{"compound": "Nb in place of one Ni atom 0.2 Å below the Al/Ni-terminated NiAl(110) surface", "method": "RPBE on rescaled rev-vdW-DF2 geometries", "remark": "the same calculation in rev-vdW-DF2 missed its lab check on pure metals", "substitution energy (Nb taken from solid Nb, Ni returned to ferromagnetic solid Ni) [eV]": 1.62, "segregation energy (from the like site 4.2 Å deep, negative if this site is favored) [eV]": -0.51}
{"compound": "S/Mo(211) (single adatom)", "method": "r²SCAN+rVV10", "remark": "the slab's magnetism may be an artefact", "distance to the nearest Mo atom (at the easiest hop's saddle) [Å]": 2.34, "height above the clean surface's outermost atom (at the easiest hop's saddle) [Å]": 1.83, "Bader charge (at the easiest hop's saddle) [e]": -0.86, "magnitude of its Hirshfeld spin moment (at the easiest hop's saddle) [μB]": 0.00}
{"compound": "(0001) surface of fluorinated α-Al2O3, 10.2 F atoms/nm²", "system": "reaction Al* + 3 F* + 2 N2H4(g) → Al vacancy + AlF3(N2H4)2(g) at a top Al atom (originally bonded to 3 F and 3 O), with surface reconstruction, 1.37 nm² surface cell", "method": "r²SCAN+rVV10", "remark": "not checked against measurements; the surface has many rebuilt forms, and lower ones may exist", "overall reaction energy per atom removed [eV]": 1.77}
{"compound": "an antiparallel bilayer of CdI2-type ZnCl2 on GaS in AbbA AcB stacking", "system": "sites lettered from the bottom, anions in capitals, strained to a common lattice", "method": "DFT (LDA)", "remark": "not checked against measurements", "energy relative to AbbA BaC stacking [meV per unit cell]": 41.71, "interlayer spacing between the facing atomic planes [Å]": 3.640, "electrostatic potential step (vacuum above minus below) [mV]": 35.2}
{"compound": "near-interface N dangling bond with three Ga back bonds for SiO2 on polar-oriented Al0.25Ga0.75N", "system": "0.9 Å into the Al0.25Ga0.75N from interface 2, the N face, (000-1), of Al0.25Ga0.75N against SiO2, total charge 0, reaction: N-H + H′2 → N-H′ + HH′", "method": "r²SCAN+rVV10 + transition-state theory with a kT/h prefactor", "remark": "one path at one site in one model; not checked against measurements", "log10 of the zero-point-corrected forward rate per second (at 125 °C)": -18.6, "log10 of the zero-point-corrected forward rate per second (at 400 °C)": -5.5, "log10 of the zero-point-corrected reverse rate per second (at 125 °C)": -18.6, "log10 of the zero-point-corrected reverse rate per second (at 400 °C)": -5.5}
{"compound": "the reaction HCOOH* → COOH* + H* on Ru(0001) precovered with 1.3 chd per nm²", "system": "1.59 nm² cell, chd: 1,3-cyclohexadiene", "method": "harmonic transition-state theory on optB88-vdW//rev-vdW-DF2", "remark": "the same calculation in rev-vdW-DF2 missed its lab check on clean surfaces' barriers; the search may have missed a lower arrangement of the layer", "log10 of the forward rate constant in s⁻¹ (200 °C)": 10.5, "log10 of the forward rate constant in s⁻¹ (300 °C)": 10.8, "log10 of the forward rate constant in s⁻¹ (400 °C)": 11.1, "log10 of the backward rate constant in s⁻¹ (300 °C, per site at unit coverages)": 4.3}
{"compound": "gaseous Si(NMe2)2(NEtMe)", "system": "name: bis(dimethylamido)(ethylmethylamido)silicon", "method": "G0W0@ωB97X-D3(BJ)//ωB97X-D3(BJ)", "remark": "not checked against measurements", "binding energy of occupied level 1 (counted from the highest, with levels of like energy grouped) [eV]": 6.5, "binding energy of occupied level 2 (counted from the highest, with levels of like energy grouped) [eV]": 8.3, "binding energy of occupied level 3 (counted from the highest, with levels of like energy grouped) [eV]": 8.6, "binding energy of occupied level 4 (counted from the highest, with levels of like energy grouped) [eV]": 8.8, "binding energy of occupied level 5 (counted from the highest, with levels of like energy grouped) [eV]": 9.5, "binding energy of occupied level 6 (counted from the highest, with levels of like energy grouped) [eV]": 11.9}
{"compound": "amorphous SiO2 with a surface OH density of 4.1 nm⁻²", "system": "Cl atom (in ClOV; bonded to V) of the adsorbed product of the step O-H* + O-VOCl2* → (O)2VOCl* + HCl (earlier: VOCl3 binds at O-H and loses Cl as HCl), coverage = 0.69/nm2", "method": "r²SCAN ΔSCF on r²SCAN+rVV10 geometries", "remark": "its lab check passed, but had no case like this; one small patch, and a learned potential made the glass; the surface is metastable, as it has a lower form; the product may have lower forms", "core-level Cl 2p3/2 binding energy (from the vacuum level of the adsorbate-free surface, calibrated to one measured line) [eV]": 205.53}